Calculated properties

Calculations on the elementary step Ir(CH2CHCH2)(CO)3* + H* → Ir(CO)3* + CH3CHCH2* on Ir(100) with rev-vdW-DF2 (remark: this method missed its lab check; only an estimate, as no saddle converged) yield an activation barrier from reactants adsorbed at infinite separation of 0.73 eV.

With RPBE//rev-vdW-DF2, we obtain for N2H4* + F* → NH2NH* + HF* on Rh(111) (9.9 F/nm² precoverage) (simulation cell of 1.01 nm² in the surface plane) an activation barrier from reactants adsorbed at infinite separation of 0.55 eV.